Tl2Sr2(CO3)3 [I213] by DFT (r2SCAN) -> net magnetic moment 0.00 μB/atom
Ni2PdAl2 [I4/mmm] by DFT (r2SCAN) -> net magnetic moment 0.00 μB/atom
ZrNbS6 [Pm] by r2SCAN+D4 -> net magnetic moment 0.00 μB/atom
RbNbB2O6 [Cc] by DFT (r2SCAN) -> net magnetic moment 0.00 μB/atom
Ir3Sn7 [Im-3m] by DFT (r2SCAN) -> net magnetic moment 0.00 μB/atom
LiSnBr3 [R3c] by r2SCAN+rVV10 -> net magnetic moment 0.00 μB/atom
Pb2TeO5 [C2/c] by r2SCAN+rVV10 -> net magnetic moment 0.00 μB/atom
K2MnTe2 [Ibam] by r2SCAN+rVV10 -> net magnetic moment 0.00 μB/atom